Formula	Case	Theory	d(O_ads–Ir_surf), shortest [Å]	d(C_ads–Ir_surf), shortest [Å]	Longest O–C bond in the adsorbed species [Å]	Maximum C-C bond length within the adsorbate [Å]	Longest C–F bond in the adsorbed species [Å]
Hhfac adsorbed on Ir(100)	Hhfac: hexafluoroacetylacetone (enol)	rev-vdW-DF2	2.08	2.08	1.44	1.53	1.36